crystal & case & theory & remark & result \\
\hline
amorphous In-Ga-Zn-O (In:Ga:Zn = 5:1:3) & 14 O atoms (those within 4 Å of the defect) at interstitial H (charge -1; as H on metal; nearest metals Zn at 1.7 Å, In at 1.9 Å, Zn at 2.6 Å, In at 3.2 Å and In at 3.3 Å) & r2SCAN & not checked against measurements; a learned potential made the glass; usually not the lowest form at this charge; includes a lasting rearrangement of the glass; without the cell's charged background, about 0.2 eV higher per unit of positive charge & average initial-state O 1s BE shift vs. the same atoms in the defect-free cell -0.10 eV \\
amorphous In-Ga oxide (In:Ga = 1:1) & 12 O atoms (those within 4 Å of the defect) at an O vacancy (charge 0; the missing O was bonded to 1 In and 2 Ga; nearest metals Ga at 1.4 Å, In at 1.9 Å, Ga at 2.2 Å, In at 3.6 Å and Ga at 3.7 Å) & r2SCAN & not checked against measurements; a learned potential made the glass & average initial-state O 1s BE shift vs. the same atoms in the defect-free cell 0.11 eV \\
amorphous In-Ga-Zn-O (In:Ga:Zn = 1:1:4) & 11 O atoms (those within 4 Å of the defect) at an O vacancy holding one H (charge -1; as H on metal; the missing O was bonded to 1 In, 1 Ga and 2 Zn; nearest metals Ga at 1.9 Å, Zn at 2.1 Å, In at 2.4 Å, Zn at 2.6 Å and In at 3.3 Å) & r2SCAN & not checked against measurements; a learned potential made the glass; it may ionize in a larger cell; metals trap two of the electrons, and in HSE06 such forms are almost never as stable as charge +1; without the cell's charged background, about 0.2 eV higher per unit of positive charge & average initial-state O 1s BE shift vs. the same atoms in the defect-free cell -0.11 eV \\
amorphous form of Ga$_2$O$_3$ & 13 non-hydroxyl O atoms (those within 4 Å of the defect) at interstitial H (charge -1; as a hydroxyl; nearest metals Ga at 2.5 Å, Ga at 2.5 Å, Ga at 2.8 Å, Ga at 2.9 Å and Ga at 3.1 Å) & r2SCAN & not checked against measurements; a learned potential made the glass; metals trap two of the electrons; without the cell's charged background, about 0.2 eV higher per unit of positive charge & average initial-state O 1s BE shift vs. the same atoms in the defect-free cell -0.24 eV \\
amorphous Ga-Zn mixed oxide with a molar Ga-to-Zn ratio of 1:1 & 11 O atoms (those within 4 Å of the defect) at an O vacancy (charge 0; the missing O was bonded to 2 Ga and 1 Zn; nearest metals Ga at 1.4 Å, Zn at 1.8 Å, Ga at 2.0 Å, Zn at 3.1 Å and Zn at 3.2 Å) & r2SCAN & not checked against measurements; a learned potential made the glass & average initial-state O 1s BE shift vs. the same atoms in the defect-free cell 0.11 eV \\
amorphous In-Ga-Zn-O (In:Ga:Zn = 4:1:1) & 16 O atoms (those within 4 Å of the defect) at an O vacancy holding two H (charge 0; as two H on metals; the missing O was bonded to 3 In; nearest metals In at 2.1 Å, In at 2.2 Å, In at 2.2 Å, In at 3.0 Å and In at 3.4 Å) & r2SCAN & not checked against measurements; a learned potential made the glass & average initial-state O 1s BE shift vs. the same atoms in the defect-free cell -0.01 eV \\
amorphous In-Ga-Zn-O (In:Ga:Zn = 2:1:3) & 13 O atoms (those within 4 Å of the defect) at an O vacancy holding one H (charge +1; as H on metal; the missing O was bonded to 1 Ga and 3 Zn; nearest metals Zn at 1.8 Å, Zn at 2.0 Å, Zn at 2.3 Å, Ga at 2.9 Å and Zn at 3.4 Å) & r2SCAN & not checked against measurements; a learned potential made the glass; without the cell's charged background, about 0.2 eV higher per unit of positive charge & average initial-state O 1s BE shift vs. the same atoms in the defect-free cell 0.03 eV \\
amorphous In-Ga-Zn-O (In:Ga:Zn = 1:2:1) & 11 O atoms (those within 4 Å of the defect) at an O vacancy (charge 0; the missing O was bonded to 1 In and 2 Ga; nearest metals Ga at 1.5 Å, Ga at 1.8 Å, In at 2.9 Å, In at 2.9 Å and Zn at 3.2 Å) & r2SCAN & not checked against measurements; a learned potential made the glass & average initial-state O 1s BE shift vs. the same atoms in the defect-free cell -0.03 eV \\
amorphous In-Ga mixed oxide with a molar In-to-Ga ratio of 2:1 & 15 O atoms (those within 4 Å of the defect) at an O vacancy holding one H (charge -1; as H on metal; the missing O was bonded to 1 In and 2 Ga; nearest metals In at 1.7 Å, Ga at 1.9 Å, Ga at 2.4 Å, In at 3.2 Å and Ga at 3.4 Å) & r2SCAN & not checked against measurements; a learned potential made the glass; it may ionize in a larger cell; metals trap two of the electrons, and in HSE06 such forms are almost never as stable as charge +1; without the cell's charged background, about 0.2 eV higher per unit of positive charge & average initial-state O 1s BE shift vs. the same atoms in the defect-free cell -0.06 eV \\
amorphous In-Ga-Zn-O (In:Ga:Zn = 5:1:6) & 12 non-hydroxyl O atoms (those within 4 Å of the defect) at interstitial H (charge +1; as a hydroxyl; nearest metals In at 2.5 Å, In at 2.6 Å, In at 2.7 Å, Ga at 2.7 Å and Zn at 3.0 Å) & r2SCAN & not checked against measurements; a learned potential made the glass; without the cell's charged background, about 0.2 eV higher per unit of positive charge & average initial-state O 1s BE shift vs. the same atoms in the defect-free cell -0.01 eV \\
amorphous In-Zn mixed oxide with a molar In-to-Zn ratio of 2:1 & 10 non-hydroxyl O atoms (those within 4 Å of the defect) at interstitial H (charge -1; as a hydroxyl; nearest metals In at 2.4 Å, In at 2.5 Å, In at 2.6 Å, Zn at 2.6 Å and In at 2.9 Å) & r2SCAN & not checked against measurements; a learned potential made the glass; the structure isn't a minimum in HSE06; it may ionize in a larger cell; metals trap two of the electrons, and in HSE06 such forms are almost never as stable as charge +1; includes a lasting rearrangement of the glass; without the cell's charged background, about 0.2 eV higher per unit of positive charge & average initial-state O 1s BE shift vs. the same atoms in the defect-free cell 0.13 eV \\
amorphous In-Ga-Zn oxide (In:Ga:Zn = 1:4:1) & 13 non-hydroxyl O atoms (those within 4 Å of the defect) at interstitial H (charge -1; as a hydroxyl; nearest metals Ga at 2.5 Å, Ga at 2.5 Å, Ga at 2.7 Å, Ga at 2.9 Å and Zn at 2.9 Å) & r2SCAN & not checked against measurements; a learned potential made the glass; metals trap two of the electrons, and in HSE06 such forms are almost never as stable as charge +1; includes a lasting rearrangement of the glass; without the cell's charged background, about 0.2 eV higher per unit of positive charge & average initial-state O 1s BE shift vs. the same atoms in the defect-free cell -0.37 eV \\
amorphous In-Zn mixed oxide with a molar In-to-Zn ratio of 1:5 & 11 non-hydroxyl O atoms (those within 4 Å of the defect) at interstitial H (charge +1; as a hydroxyl; nearest metals Zn at 2.4 Å, Zn at 2.4 Å, Zn at 2.6 Å, Zn at 2.6 Å and In at 2.7 Å) & r2SCAN & not checked against measurements; a learned potential made the glass; without the cell's charged background, about 0.2 eV higher per unit of positive charge & average initial-state O 1s BE shift vs. the same atoms in the defect-free cell 0.08 eV \\
amorphous In-Ga oxide (In:Ga = 1:2) & 13 O atoms (those within 4 Å of the defect) at interstitial H (charge -1; as H on metal; nearest metals In at 1.8 Å, In at 2.0 Å, Ga at 2.7 Å, Ga at 2.9 Å and Ga at 3.0 Å) & r2SCAN & not checked against measurements; a learned potential made the glass; usually not the lowest form at this charge; without the cell's charged background, about 0.2 eV higher per unit of positive charge & average initial-state O 1s BE shift vs. the same atoms in the defect-free cell -0.23 eV \\
amorphous Al$_2$O$_3$ film on amorphous InGa$_3$Zn$_2$O$_8$ & model's 10 O atoms bonded to four Al in the amorphous Al2O3 in a stack & PBEsol on HSE06 geometries & atoms' shifts narrowly missed their lab check; one small model of the interface & mean initial-state ΔBE(O 1s) relative to the a-Al$_2$O$_3$ interior average 0.47 eV; min. initial-state O 1s CLS (vs. a-Al$_2$O$_3$ interior average) -0.09 eV; highest initial-state O 1s CLS from the average line in the interior of the amorphous Al$_2$O$_3$ 1.19 eV \\
amorphous In-Ga-Zn-O (In:Ga:Zn = 3:2:1) & 11 O atoms (those within 4 Å of the defect) at an O vacancy (charge 0; the missing O was bonded to 1 In and 2 Ga; nearest metals Ga at 1.5 Å, Ga at 1.7 Å, In at 2.7 Å, Ga at 3.3 Å and Zn at 3.6 Å) & r2SCAN & not checked against measurements; a learned potential made the glass & average initial-state O 1s BE shift vs. the same atoms in the defect-free cell -0.08 eV \\
amorphous In-Ga-Zn oxide (In:Ga:Zn = 3:1:2) & 16 O atoms (those within 4 Å of the defect) at an O vacancy with one H 2.8 Å away (charge -1; as H on metal; the missing O was bonded to 2 In, 1 Ga and 1 Zn; the metals nearest to the vacant site are In at 1.5 Å, In at 2.1 Å, Zn at 2.2 Å, Ga at 2.2 Å and Ga at 3.4 Å) & r2SCAN & not checked against measurements; a learned potential made the glass; metals trap two of the electrons, and in HSE06 such forms are almost never as stable as charge +1; without the cell's charged background, about 0.2 eV higher per unit of positive charge & average initial-state O 1s BE shift vs. the same atoms in the defect-free cell 0.01 eV \\
amorphous In-Zn mixed oxide with a molar In-to-Zn ratio of 1:2 & 17 O atoms (those within 4 Å of the defect) at an O vacancy with one H 2.9 Å away (charge -1; as H on metal; the missing O was bonded to 4 Zn; the metals nearest to the vacant site are Zn at 1.5 Å, Zn at 1.6 Å, Zn at 1.8 Å, Zn at 2.3 Å and Zn at 3.2 Å) & r2SCAN & not checked against measurements; a learned potential made the glass; it may ionize in a larger cell; metals trap two of the electrons, and in HSE06 such forms are almost never as stable as charge +1; without the cell's charged background, about 0.2 eV higher per unit of positive charge & average initial-state O 1s BE shift vs. the same atoms in the defect-free cell -0.10 eV \\